Task: estimate the MACE-MPA-0 (machine-learned potential) result for Zn2Ga2Al3 (C2/m) (remark: without LO-TO splitting).
Answer: highest optical phonon frequency at Γ 226 1/cm